Calculated properties

diamond (carbon), beryllium-beryllium pair (Be(C)–Be(C)), charge +1, spin 1/2, about Cs symmetry, nucleus: C with 3 C at 1.51 to 1.52 Å and 1 Be at 1.80 Å, with the most spin | PBEsol on HSE06 geometries | isotropic HFCC for ¹³C: 60.5 MHz | b(¹³C) (where A∥ = a + 2b): 28.0 MHz | net spin within the atom's Voronoi cell: 0.235 electrons
3C-silicon carbide, substitutional manganese impurity at the silicon site, 3C polytype, charge -1, spin 2, about Cs symmetry, nucleus: C with 3 Si at 1.83 to 1.86 Å and 1 Mn at 2.01 Å, 2.01 Å from the atom with the most spin | HSE06 | isotropic HFCC for ¹³C: -11.6 MHz | b(¹³C) (where A∥ = a + 2b): -1.64 MHz | net spin within the atom's Voronoi cell: -0.052 electrons | s-orbital spin population in the atom's PAW sphere: -0.008 electrons | integrated p spin density inside the atomic PAW sphere: -0.053 electrons